DFT results

crystal & symmetry & case & method & γ_surf [J/m²] \\
\hline
double perovskite TaGaCa2O6 & - & (010) surface plane, terminated at a different atomic plane & r2SCAN meta-GGA & 1.5 \\
PdRe3Ti4 & P4/mmm, No. 123 & (310) surface plane & r2SCAN meta-GGA & 2.9 \\